Calculated properties

[HSE06] NbTaO4 (C2/m): theoretical band gap = 0.64 eV